DFT results

Compound; System; Theory; CBM depth below vacuum [eV]
CdSn2O3; 2D slab, with the lattice vectors of MgSn2O3; DFT-LDA; 3.9